First-principles data

Crystal & Symmetry & System & Method & Remark & Result \\
\hline
rutile SnO2 & P42/mnm, No. 136 & substitutional W impurity at the Sn site, defect charge +2, conc. 1E20 cm-3, temp. 300 K, relaxation-time approx., w/o free-carrier scattering & PBEsol (partly with r2SCAN force constants) + T-matrix and Boltzmann transport & the same calculation in r2SCAN missed its lab check on dopants that give free carriers; the defect's scattering is probably a little low; the change in the bonds probably reaches beyond the atoms calculated & frequency below which phonons carry 50% of the heat 2.6 THz; phonon mean free path Λ corresponding to a normalized cumulative thermal conductivity of 50% 54 nm \\
6-atom platinum nucleus on the clean ZrN(100) surface & - & most stable structure that is 3D or stands on the surface & r2SCAN+rVV10 & the program warned about an electronic state & r_min(Pt-Pt) within the cluster 2.49 Å; minimum distance to surface N atoms 2.02 Å; net Bader charge of the cluster -3.36 e; sum of the Hirshfeld spin moments of the cluster atoms 0.0 μ_B; cluster adhesion energy referenced to the unrelaxed gas-phase cluster in its supported shape (positive means bound) 18.75 eV \\
C2H4/Pt(111), clean surface & - & adsorbed without dissociation, 0.94/nm² & RPBE & the same calculation in r2SCAN+rVV10 missed its lab check & adsorption energy, negative when adsorption is favourable -0.74 eV \\
gaseous ReO2Cl & - & name: chlorodioxorhenium & ωB97M-V//ωB97X-D3(BJ) & - & contribution of rhenium 5d atomic orbitals to the molecular orbital holding the excess electron in the relaxed anion 69 %; contribution of oxygen 2p atomic orbitals to the molecular orbital holding the excess electron in the relaxed anion 16 %; contribution of chlorine 3p atomic orbitals to the molecular orbital holding the excess electron in the relaxed anion 9 %; √⟨r²⟩ of the excess-electron orbital at the anion's equilibrium structure 1.5 Å \\
isolated neutral Ge–Ag atom pair & - & lowest electronic state found, head-on collision, vs. center-of-mass energy & scalar-relativistic ωB97M-V & not checked against measurements & turning-point distance for a collision energy of 1 eV 1.892 Å; turning-point distance for a collision energy of 3 eV 1.783 Å; turning-point distance for a collision energy of 10 eV 1.589 Å; turning-point distance for a collision energy of 30 eV 1.366 Å; turning-point distance for a collision energy of 100 eV 1.111 Å; turning-point distance for a collision energy of 300 eV 0.878 Å \\
non-crystalline InGaZnO4 formed by cooling at 270 kelvin per picosecond & - & O atom (bonded to 1 In and 2 Ga; 3.70 Å from the defect) at an O vacancy (charge +2; the missing O was bonded to 3 In; nearest metals In at 2.3 Å, In at 2.5 Å, In at 2.7 Å, In at 3.2 Å and Ga at 3.5 Å) & r2SCAN meta-GGA & such values missed their lab check; a learned potential made the glass & ¹⁷O quadrupole coupling C_Q (eQV_zz/h) 5.14 MHz; quadrupolar asymmetry 0.47 \\
Na3AgIn2 & Fd-3m, No. 227 & at the r2SCAN equilibrium geometry & r2SCAN + Boltzmann transport with a constant relaxation time & this method missed its lab check on Hall coefficients for a constant mean free path; may not be converged & ordinary RH at 295 K (low-field limit, negative if electron-like) 16.8 ×10⁻¹⁰ m³/C \\
amorphous mixed oxide of indium, gallium and zinc in the atomic proportions 2:1:1 & - & O atom (bonded to 2 In and 1 Ga; 3.40 Å from the defect) at an O vacancy (charge 0; the missing O was bonded to 2 In, 1 Ga and 1 Zn; nearest metals Zn at 1.4 Å, In at 2.3 Å, In at 2.4 Å, Ga at 2.4 Å and Zn at 3.5 Å) & r2SCAN meta-GGA & not checked against measurements; a learned potential made the glass; it may ionize in a larger cell; with the core hole its sign may differ & O 1s binding energy shift without final-state effects, relative to the O average in the defect-free film -0.59 eV; O 1s BE shift (initial state only, same atom, defective minus pristine) 0.04 eV \\
LiPt7 & Fm-3m, No. 225 & (110) single crystal, transport along [1-10], fully diffuse surface scattering (p = 0) & r2SCAN + a Boltzmann size-effect model & not checked against measurements; its bulk resistivity comes from a calculation that missed its lab check & 295 K resistivity of a square nanowire, 5 nm × 5 nm cross-section 19.5 μΩ-cm; 295 K resistivity of a square nanowire, 10 nm × 10 nm cross-section 15.6 μΩ-cm; 295 K resistivity of a square nanowire, 20 nm × 20 nm cross-section 13.4 μΩ-cm \\
C2F4⁺ formation from gas-phase CHF2CF2 (e⁻ + CHF2CF2 → C2F4⁺ + H + 2e⁻) & - & parent molecule: 1,1,2,2-tetrafluoroethyl radical & r2SCAN-D4//ωB97X-D3(BJ) & not checked against measurements & Eth (thermochemical, 0 K) 11.78 eV \\
gas-phase reaction Ta(OtBu)5 + H2S → Ta(OtBu)4(SH) + tBuOH & - & - & ωB97M-V//PBE0-D3(BJ) & not checked against measurements; the saddle lies below the separated products; the barrier from the reactants' complex may be much higher & one-step barrier height in enthalpy at 298 K with respect to the free reactants 4.1 kJ/mol; single-step activation free energy from separated reactants at 298 K and 1 bar 57 kJ/mol; single-step activation free energy from separated reactants at 500 K and 1 bar 92 kJ/mol; single-step activation free energy from separated reactants at 700 K and 1 bar 127 kJ/mol \\
reaction Sc(Cp)* + H* → Sc* + CpH* on Sc/Si-terminated ScSi(010) (axes c < a < b) & - & - & r2SCAN+rVV10//rev-vdW-DF2 & the same calculation in rev-vdW-DF2 missed its lab check; the program warned about an electronic state; the saddle is only one stage's, and another may be higher; DFT didn't follow the whole path & E_act vs. separately adsorbed reactants 2.32 eV \\
porous organosilicate glass (SiCOH) with two methyl groups to three Si (modelled as Si27C18O45H54) & - & reaction Si-O + HF → Si-F + H-O of one molecule with one Si-O bond, at one 1.62 Å bond picked as typical, with the attacked Si bonded to 3 O and 1 C, and the leaving O to 2 Si at an angle of 141° to the bond & transition-state theory on r2SCAN+rVV10 & not checked against measurements; the glass is a bond-switching model; no tunnelling or back reaction & log₁₀(k0/s⁻¹) at 900 °C, with the zero-point term absorbed into the prefactor k0 11.9 \\
amorphous ternary oxide containing indium and gallium in a mole ratio of 1 to 5 & - & Ga atom (bonded to 5 O; 2.55 Å from the defect) at interstitial H (charge +1; as a hydroxyl; nearest metals Ga at 2.3 Å, Ga at 2.6 Å, Ga at 2.6 Å, Ga at 2.7 Å and Ga at 2.9 Å) & LAK on r2SCAN geometries & such values missed their lab check; a learned potential made the glass; the sign means little, as η is near 1 & ⁷¹Ga quadrupole coupling C_Q (eQV_zz/h) 11.4 MHz \\
reaction Ru(dmbd)* + O* → Ru(CH3C(CH)C(CH2)CH3)* + OH* on Ru(10-11) & - & dmbd: 2,3-dimethylbutadiene & non-spin-polarized r2SCAN+rVV10//rev-vdW-DF2 in VASP & the same calculation in rev-vdW-DF2 missed its lab check; these minima needn't be the lowest & forward energy barrier measured from the nearest reactant-side minimum along the reaction path 1.176 eV; reverse barrier from the local minimum just after the transition state 0.419 eV \\
CO2(a) → CO(a) + O(a) on the Si-terminated (112) face of the tetragonal polymorph of MoSi2 & - & - & r2SCAN+rVV10//rev-vdW-DF2 & the same calculation in rev-vdW-DF2 missed its lab check & activation barrier relative to the adsorbed reactant 0.70 eV; TS energy vs. gas-phase reactant -0.22 eV \\